Simulation summary

Calculations on MoNbZrP3 in R3, #146 (at the lattice parameters of TaNbMoP3) with r2SCAN yield a D(E) averaged from about 0.2 eV below to about 0.2 eV above EF of 0.159 states/eV per atom.